Q: What does HSE06 give for Mg<sub>2</sub>AuRh (Fm-3m, cubic) (remark: doubtful: it includes the strain energy of another functional's geometry)?
A: The energy of formation is -0.62 eV/atom.

Task: estimate the r²SCAN result for Ag<sub>3</sub>Al (Imm2, orthorhombic).
Answer: calculated band gap 0.00 eV

Q: What does r²SCAN+rVV10 give for Ni<sub>2</sub>CuSn (I4/mmm, tetragonal) ((001) plane strained biaxially by +2%, remaining dimensions unchanged)?
A: The calculated band gap is 0.00 eV.

Task: estimate the PBEsol result for SnSiS<sub>2</sub>Se<sub>2</sub> (C2, monoclinic) (remark: without LO-TO splitting).
Answer: top optical phonon 520 cm-1

Q: What does r²SCAN+SOC give for BaSi<sub>6</sub>N<sub>8</sub>O (Imm2, orthorhombic) (under an applied pressure of 6 GPa)?
A: The volume is 11.6 Å³/atom.

Q: What does WC give for Pt<sub>2</sub>MgGa (P4/mmm, tetragonal)?
A: The energy of formation is -0.73 eV/atom.

Q: What does GFN1-xTB (tight binding) give for PbSi<sub>4</sub>C<sub>5</sub> (R3m, rhombohedral)?
A: The volume is 12.3 Å³/atom.

Task: estimate the r²SCAN+rVV10 result for VSeTe (P3m1).
Answer: lowest optical phonon at the zone centre (negative if imaginary) 93.21 cm⁻¹

Task: estimate the PBEsol result for CoMoN2 (P63mc).
Answer: lowest optical phonon at the zone centre (negative if imaginary) 61.94 cm⁻¹

Task: estimate the PBEsol result for Ba2AlTaO6 (Fm-3m).
Answer: static permittivity 23.6

Task: estimate the rVV10 result for HfWSSe<sub>3</sub> (P3m1, trigonal).
Answer: calculated band gap 0.00 eV

Task: estimate the PBEsol result for In3GaN4 (P-4m2).
Answer: volume 14.4 Å³/atom